First-principles data

Bi2MgCrO6 in P-1 was studied in r2SCAN+U, where its modulus of the Cr atomic spin moment with SO coupling equals 1.75 μ_B and its net spin moment μS from a spin-orbit calculation equals 1.99 μB per formula unit.
the Ag-Zn-In compound Ag₄ZnIn₇ in P-3m1 was studied in DFT (r2SCAN), where its mean Bader charge on silver atoms equals -0.25 e, its mean Bader charge on zinc atoms equals -0.04 e and its mean Bader charge on indium atoms equals 0.15 e.
Within DFT (r2SCAN), the silver magnesium rhodium fluoride AgMgRhF₆ in P-31c is found to have a shear modulus of 17.9 GPa, a modulus of elasticity of 48.5 GPa, a transverse contraction ratio of 0.36, a density ρ of 4.65 g/cm³, a bulk modulus under hydrostatic loading of 52.4 GPa and a universal anisotropy factor AU of 0.77.
C₁₀H₆ClNO in P2₁/c was studied in r2SCAN+rVV10, where its energy above the ground-state hull equals 314 meV per atom, its cohesive energy Ec equals 5.34 eV atom⁻¹ and its density ρ equals 1.66 g/cm³.
Nb2VO6 in P42/mnm was studied in r2SCAN+U, where its principal EFG component Vzz at the Nb site equals -1.78 ×10²¹ V/m², its η of the EFG at Nb equals 0.34, its size of the Nb NMR quadrupolar coupling CQ equals 13.8 MHz, its highest NQR transition frequency for Nb equals 2.27 MHz, its principal EFG component Vzz at the V site equals -0.60 ×10²¹ V/m² and its η of the EFG at V equals 0.72.
the Ca-Pd-Cu compound Ca₄PdCu₃ in Pmm2 was studied in DFT (r2SCAN), where its principal EFG component Vzz at the Pd site equals 4.70 ×10²¹ V/m², its η of the EFG at Pd equals 0.68, its size of the Pd NMR quadrupolar coupling CQ equals 75.0 MHz and its highest NQR transition frequency for Pd equals 20.9 MHz.
BaMg2F7 in Cmmm was studied in DFT (r2SCAN), where its density ρ equals 4.08 g/cm³.
Within DFT (r2SCAN), CdPd3O4 in Pm-3n is found to have an optical dielectric constant (real part, 633 nm) of 2.5 and an imaginary relative permittivity (2nk) at 633 nm of 13.
ScRu2Ge in P4/mmm was studied in DFT (r2SCAN), where its principal EFG component Vzz at the Sc site equals -0.30 ×10²¹ V/m², its η of the EFG at Sc equals 0.00, its size of the Sc NMR quadrupolar coupling CQ equals 1.61 MHz, its highest NQR transition frequency for Sc equals 0.346 MHz, its principal EFG component Vzz at the Ru site equals -4.17 ×10²¹ V/m² and its η of the EFG at Ru equals 0.93.
the lanthanum rhodium germanide La₂Rh₃Ge₅ in Ibam was studied in DFT (r2SCAN), where its C44 equals 73.2 GPa, its C55 equals 44.2 GPa and its C66 equals 69.3 GPa.
the yttrium zirconium nickel telluride Y₃Zr₃NiTe₂ in P-62m was studied in DFT (r2SCAN), where its shear modulus equals 51.7 GPa, its modulus of elasticity equals 128 GPa, its transverse contraction ratio equals 0.23, its density ρ equals 6.52 g/cm³, its bulk modulus under hydrostatic loading equals 80.2 GPa and its universal anisotropy factor AU equals 0.18.
Within DFT (r2SCAN), CaNi3 in R-3m is found to have a bulk resistivity times mean free path along the axis where the product is largest of 19.5 ×10⁻¹⁶ Ω m² and a spin polarisation of the current of 14 %.